DFT results

With r2SCAN meta-GGA, we obtain for the $\mathrm{V_{Co}}^{0}$ defect in FeCo$_2$Ga$_4$ (space group I4/mmm, #139) (supercell size: 28 atoms, reference: pure elements) (remark: doubtful) a formation energy of -0.12 eV.
With DFT (PBEsol), we obtain for the $\mathrm{V_{Ni}}^{0}$ defect (site 1 of 2) in FeRhNi$_6$ (space group P$\bar{6}$m2, #187) (supercell size: 24 atoms, reference: pure elements) a formation energy of 1.63 eV.
Calculations on a neutral Se vacancy (site 1 of 2) in Pb5S2Se3 (space group Immm) (30-atom cell, from the pure elements) with mBEEF (remark: doubtful: it includes the strain energy of another functional's geometry) yield a formation energy of 2.30 eV.
Calculations on a neutral Nb-on-Ir antisite in TaNb5Ir2 (space group P-4m2) (32-atom cell, from the pure elements) with HSE06 hybrid DFT (remark: doubtful: it includes the strain energy of another functional's geometry) yield a formation energy of 2.29 eV.